r2SCAN meta-GGA run on LiPbSeI (R3m) finished: me* = 0.34 m_e
DFT-LDA run on HfSn2S6 (R-3) finished: me* = 0.46 m_e
DFT (PBEsol) run on Pb4SSe2Te (R3m) (remark: doubtful: the gap is so narrow that the bands may be inverted) finished: me* = 0.11 m_e
DFT (PBEsol) run on BaMgBiF (P4/nmm) finished: me* = 0.33 m_e
HSE06+D3(BJ) run on BiSb3S4Br4 (P1) finished: me* = 0.29 m_e
mBJ run on Ga2AlBN4 (P-42m) finished: me* = 0.32 m_e
rVV10 run on Ga4TeSe2S (Cm) finished: me* = 0.12 m_e
DFT-LDA run on BaGeP2 (I-42d) (remark: doubtful: the gap is so narrow that the bands may be inverted) finished: me* = 0.32 m_e
vdW-DF-cx run on Al2Si2O7 (C2/m) finished: me* = 0.41 m_e
DFT (PBEsol) run on Ag3TaSe2Te2 (Cmm2) (remark: doubtful) finished: me* = 0.99 m_e
LDA (VWN) run on CaMgPH (P4/nmm) finished: me* = 0.39 m_e
DFT (PBEsol) run on PbHg2ZnSe4 (Pm) finished: me* = 0.22 m_e